Calculated properties

- In$_8$Sn$_3$(100) slab [C2/m], 15.3 Å film: vdW-DF (remark: doubtful: the cells may differ in a second way, such as a distortion that only some of them made, so their differences needn't come from the stated change) electron work function 3.7 eV
- LaMg$_2$Pd$_2$(100) slab [I4/mmm], 10.3 Å film: r2SCAN meta-GGA electron work function 3.5 eV
- CNb$_6$P$_2$(110) slab [C2/m], 9.5 Å film: HSE06 hybrid DFT electron work function 3.6 eV
- IrNiSb$_2$Sr(100) slab [P4/nmm], 9.1 Å film: HISS electron work function 4.2 eV